Simulation summary

| Crystal | Case | Theory | Remark | Result |
|---|---|---|---|---|
| otherwise H-covered Si(001)-2×1 | reaction SbH3(g) → SbH2* + H* (dissociative adsorption) at the two atoms of one dimer (bare Si and bare Si), 2.36 nm² cell | transition-state theory on rev-vdW-DF2//r²SCAN+rVV10 | r2SCAN+rVV10 missed its lab check on barriers | base-10 logarithm of the per-site rate (s⁻¹, per free site) of barrier crossing from the gas at 1 Torr and 600 °C 4.3; base-10 logarithm of the per-site rate (s⁻¹, per free site) of barrier crossing from the gas at 1 Torr and 800 °C 4.1; base-10 logarithm of the per-site rate (s⁻¹, per free site) of barrier crossing from the gas at 1 Torr and 1000 °C 4.0; lg(k/s⁻¹), adsorbed state → TS, at 400 °C 10.8; lg(k/s⁻¹), adsorbed state → TS, at 600 °C 11.3; lg(k/s⁻¹), adsorbed state → TS, at 800 °C 11.6 |
| α-quartz SiO2(0001) with a geminal silanol density of 9.7 nm⁻² | etch step (*O)2SiCl2 + Cl2(g) → (*O)SiCl3 + *OCl (Cl2 breaking the Si-O back bond), 1.44 nm² surface cell | transition-state theory on HSE06-D3(BJ)//r²SCAN+rVV10 | r2SCAN+rVV10 missed its lab check on barriers; a lower path may exist | log10 reaction rate (s⁻¹ per free site, from gas, 1 Torr, 25 °C) -43.3; log10 reaction rate (s⁻¹ per free site, from gas, 1 Torr, 250 °C) -24.0; log10 reaction rate (s⁻¹ per free site, from gas, 1 Torr, 600 °C) -13.5; log₁₀[k(25 °C)/s⁻¹] for reaction from the adsorbed complex -37.5; log₁₀[k(250 °C)/s⁻¹] for reaction from the adsorbed complex -16.6; log₁₀[k(600 °C)/s⁻¹] for reaction from the adsorbed complex -5.5 |
| H-passivated Si0.5Ge0.5(001)-(2×1) strained to the Si lattice constant (−2.0%) | reaction SiH4(g) + H* → SiH3* + H2(g) (exchange with a surface group; the molecule's Si atom gives one of its own H atoms to the leaving group, and takes the surface's) at a surface Si atom, 2.36 nm² surface cell | transition-state theory on r²SCAN+rVV10 | not checked against measurements; one random arrangement of the alloy | base-10 logarithm of the per-site rate (s⁻¹, per free site) of barrier crossing from the gas at 1 Torr and 400 °C -11.0; base-10 logarithm of the per-site rate (s⁻¹, per free site) of barrier crossing from the gas at 1 Torr and 600 °C -7.1; base-10 logarithm of the per-site rate (s⁻¹, per free site) of barrier crossing from the gas at 1 Torr and 800 °C -4.6; base-10 logarithm of the per-site rate (s⁻¹, per free site) of barrier crossing from the gas at 1 Torr and 1000 °C -2.9 |